At the r2SCAN level, a substitutional Ge impurity at the Ga site (site 3 of 6) in Ga3N2P (P3m1, no. 156) (1-in-18 replacement) shows a substitution energy E_sub of 1.30 eV.